tetragonal HfZrZnAl (I-4m2) by DFT-r2SCAN → magnitude of the Zr quadrupole coupling constant 16.2 MHz, highest ν_NQR(Zr) 4.85 MHz, EFG Vzz (Zn) -3.19 ×10²¹ V/m², η of the EFG at Zn 0.00, magnitude of the Zn quadrupole coupling constant 9.42 MHz, highest ν_NQR(Zn) 2.83 MHz
tetragonal Sc2Cu2Sb (P4/mbm) by DFT-r2SCAN → magnitude of the Cu quadrupole coupling constant 16.4 MHz, highest ν_NQR(Cu) 8.25 MHz, EFG Vzz (Sb) -13.1 ×10²¹ V/m², η of the EFG at Sb 0.00, magnitude of the Sb quadrupole coupling constant 172 MHz, highest ν_NQR(Sb) 51.5 MHz
tetragonal Nb3Pd2Cu (P4/mmm) by DFT-r2SCAN → magnitude of the Cu quadrupole coupling constant 14.1 MHz, highest ν_NQR(Cu) 7.06 MHz
monoclinic Cs2Rb3InCl6 (C2/m) by r2SCAN+rVV10 → magnitude of the In quadrupole coupling constant 14.1 MHz, highest ν_NQR(In) 2.24 MHz